Simulation summary

compound & space group & system & functional & result \\
\hline
HfSi2N4 & #148 & - & r2SCAN meta-GGA & ρ_calc 5.76 g/cm3; energy relative to competing phases 86 meV/atom; E_coh 6.37 eV atom⁻¹ \\
scandium osmium oxide (ScOsO4) & #14 & - & r2SCAN meta-GGA & ρ_calc 7.25 g/cm3; energy relative to competing phases -19 meV/atom; E_coh 6.18 eV atom⁻¹ \\
BaIn2Ge2As2 & #63 & - & r2SCAN+rVV10 & ρ_calc 5.60 g/cm3; energy relative to competing phases 227 meV/atom; E_coh 3.46 eV atom⁻¹; total DOS at the Fermi energy 0.13 per eV per atom \\
CoSbF6 & P3 & - & r2SCAN+U+rVV10 & ρ_calc 4.59 g/cm3; energy relative to competing phases 42 meV/atom \\
palladium boride (PdB3) & #147 & - & r2SCAN meta-GGA & ρ_calc 6.22 g/cm3; energy relative to competing phases 94 meV/atom; E_coh 5.68 eV atom⁻¹; total DOS at the Fermi energy 0.11 per eV per atom \\
Mn-Rh-Pt compound Mn4Rh3Pt & #139 & - & r2SCAN+rVV10 & ρ_calc 10.88 g/cm3; energy relative to competing phases 12 meV/atom; E_coh 5.16 eV atom⁻¹; total DOS at the Fermi energy 1.02 per eV per atom \\
SrCuZnF7 & Pnma & - & r2SCAN meta-GGA & ρ_calc 4.65 g/cm3; energy relative to competing phases -8 meV/atom; E_coh 4.05 eV atom⁻¹ \\
strontium oxide (Sr3O2) & #70 & - & r2SCAN meta-GGA & ρ_calc 4.26 g/cm3; energy relative to competing phases 155 meV/atom; E_coh 4.44 eV atom⁻¹; total DOS at the Fermi energy 0.11 per eV per atom \\
manganese nickel silicide (Mn3Ni24Si5) & #221 & - & r2SCAN meta-GGA & ρ_calc 8.32 g/cm3; energy relative to competing phases 32 meV/atom; E_coh 4.84 eV atom⁻¹; total DOS at the Fermi energy 0.62 per eV per atom \\
hafnium tritelluride (HfTe3) & #11 & without spin polarization & r2SCAN+rVV10 & ρ_calc 8.00 g/cm3; E_coh 4.28 eV atom⁻¹; total DOS at the Fermi energy 0.304 per eV per atom \\
lanthanum magnesium indium arsenide (LaMg3InAs4) & #10 & - & r2SCAN+rVV10 & ρ_calc 4.45 g/cm3; E_coh 3.62 eV atom⁻¹ \\
Zr-V-Mn compound Zr2VMn3 & #194 & - & r2SCAN meta-GGA & ρ_calc 6.66 g/cm3; energy relative to competing phases 5 meV/atom; E_coh 4.45 eV atom⁻¹; total DOS at the Fermi energy 0.70 per eV per atom \\
strontium beryllium silicide (Sr2Be2Si15) & #146 & - & r2SCAN meta-GGA & ρ_calc 2.56 g/cm3; E_coh 4.32 eV atom⁻¹ \\
HfGeF8 & #65 & - & r2SCAN+rVV10 & ρ_calc 5.67 g/cm3; E_coh 5.06 eV atom⁻¹ \\
Co5Ni4C & Immm & - & r2SCAN meta-GGA & ρ_calc 8.69 g/cm3; E_coh 4.86 eV atom⁻¹; total DOS at the Fermi energy 0.658 per eV per atom \\
magnesium boride (Mg5B2) & #187 & - & r2SCAN meta-GGA & ρ_calc 2.03 g/cm3; energy relative to competing phases 8 meV/atom; E_coh 3.06 eV atom⁻¹; total DOS at the Fermi energy 0.29 per eV per atom \\
Ta-V-Fe-Al compound Ta2VFe4Al & #123 & - & r2SCAN meta-GGA & ρ_calc 10.50 g/cm3; energy relative to competing phases 98 meV/atom; E_coh 5.47 eV atom⁻¹; total DOS at the Fermi energy 0.56 per eV per atom \\
aluminum niobium oxide (AlNb3O6) & #1 & - & r2SCAN meta-GGA & ρ_calc 5.54 g/cm3; energy relative to competing phases 144 meV/atom; E_coh 6.62 eV atom⁻¹ \\
copper gold germanide (Cu2AuGe) & #194 & - & r2SCAN meta-GGA & ρ_calc 10.91 g/cm3; energy relative to competing phases 187 meV/atom; E_coh 3.62 eV atom⁻¹; total DOS at the Fermi energy 0.23 per eV per atom \\
aluminum germanide (AlGe4) & #51 & - & r2SCAN meta-GGA & ρ_calc 4.88 g/cm3; energy relative to competing phases 34 meV/atom; E_coh 3.79 eV atom⁻¹; total DOS at the Fermi energy 0.11 per eV per atom \\
BiMo2O7 & P4/nbm & - & r2SCAN+rVV10 & ρ_calc 5.53 g/cm3; energy relative to competing phases 123 meV/atom; E_coh 5.31 eV atom⁻¹; total DOS at the Fermi energy 0.16 per eV per atom \\
ZrRu2O5 & C2/m & - & r2SCAN meta-GGA & ρ_calc 6.72 g/cm3; energy relative to competing phases 343 meV/atom; E_coh 5.79 eV atom⁻¹ \\
cadmium beryllium oxide (CdBeO2) & #113 & - & r2SCAN meta-GGA & ρ_calc 6.19 g/cm3; energy relative to competing phases 89 meV/atom; E_coh 4.67 eV atom⁻¹ \\
ZnSi2O5 & #4 & - & r2SCAN meta-GGA & ρ_calc 3.11 g/cm3; energy relative to competing phases 23 meV/atom; E_coh 5.79 eV atom⁻¹ \\